* BaZnTeO5 (C2/c): HSE calculated least direct gap 3.32 eV, calculated band gap with spin-orbit coupling 3.32 eV, calculated least direct gap with spin-orbit coupling 3.32 eV
* hexagonal IrRhNi6 (P-6m2): r²SCAN states at the Fermi level 1.36 per eV per atom
* tetragonal Ca2SrAsN (P4/mmm): HSE calculated least direct gap 1.05 eV, calculated band gap with spin-orbit coupling 1.04 eV
* tetragonal CrW2V (P4/mmm): r²SCAN reflectance (450 nm) 58 %, reflectance (550 nm) 58 %, reflectance (633 nm) 57 %, reflectance (650 nm) 57 %